Computed values

clean GaAs(110), reaction CCl4(g) → CCl3* + Cl* (dissociative adsorption; CCl3 goes to the As atom and Cl to the Ga atom) at two top atoms that face each other across a trough (bare Ga and bare As), 1.35 nm² cell by RPBE//r2SCAN+rVV10 (remark: not checked against measurements) => energy of adsorption before reaction, with negative values for bound states 0.29 eV, reaction energy relative to the separated reactants -0.28 eV